Computed values

1. Ca₂YCu (space group P4mm): r2SCAN meta-GGA net magnetic moment μ 0.13 μB per atom
2. KIrCl₆ (space group F4̄3m): r2SCAN+rVV10 imaginary part of the interband dielectric function at 0.5 eV 0.51, imaginary part of the interband dielectric function at 0.75 eV 1.4, imaginary part of the interband dielectric function at 1 eV 3.0, imaginary part of the interband dielectric function at 1.25 eV 4.6, imaginary part of the interband dielectric function at 1.5 eV 2.3, imaginary part of the interband dielectric function at 2 eV 0.74
3. CoW(PO4)2 (space group P21/m): r2SCAN+U unsigned on-site spin magnetic moment (Co, w/ SOC) 2.57 μB, unsigned on-site spin magnetic moment (W, w/ SOC) 0.94 μB
4. Ta₃SeI₃Br₄ (space group P3m1): r2SCAN + SOC spin splitting ΔE_VB 34 meV, conduction-band spin splitting Δ_c 16 meV, conduction-band spin-splitting coefficient α 0.11 eV Å
5. K₂CoBr₅ (space group I4mm): r2SCAN+U+rVV10 shifted to the HSE06 gap refractive index in the long-wavelength limit 3.14, electronic part of the relative permittivity (ε_el) 9.86, index of refraction at 589 nm 1.04, birefringence in the long-wavelength limit 1.456, birefringence (λ = 589 nm) 0.862, direct absorption edge (α = 1 μm⁻¹) 0.63 eV
6. Sc₂Pt₂Si (space group C2/c): r2SCAN meta-GGA unscreened plasma frequency 2.31 eV, RMS Fermi velocity 2.87 ×10⁵ m/s, product of resistivity and mean free path 29.0 ×10⁻¹⁶ Ω m², minimum plasma energy ħω_p 1.77 eV, maximum plasma frequency 2.55 eV, ρ × λ (best axis) 23.9 ×10⁻¹⁶ Ω m²
7. Zn2SnSb3 (space group Cc): r2SCAN+rVV10 d_NN(Zn–Sb) 2.61 Å, d_NN(Sn–Sb) 2.81 Å
8. Y₄SiCSb (space group Cmcm): r2SCAN meta-GGA bare conduction-electron plasma energy E_p 2.42 eV, lowest bulk plasmon energy 14.36 eV, solar absorptance α_s (opaque) 58 %, daylight transmission at 10 nm thickness 34 %, energy width ΔE of the hyperbolic window 0.00 eV, avg. Im ε_inter for λ from 800 to 2500 nm 15
9. BaAu12 (space group I4/mmm): r2SCAN meta-GGA imaginary part of the interband dielectric function at 3 eV 8.5, imaginary part of the interband dielectric function at 5 eV 5.3
10. (NH₄)₂Mn₃(P₂O₇)₂·2H₂O (space group P2₁/c): r2SCAN+U+rVV10 magnetisation μ_0M 0.16 T
11. Ag4Te3S8 (space group R-3m): r2SCAN meta-GGA real part of the dielectric function at 633 nm 16, imaginary part of the dielectric function at 633 nm 12
12. C₈H₅F₆NO₄S₂ (space group Fdd2): r2SCAN+rVV10 cell volume per atom 11.6 Å^3/atom